Computed values

Sr2CeO4(1 0 1) slab (space group No. 55) | r²SCAN | surface energy 0.94 J/m²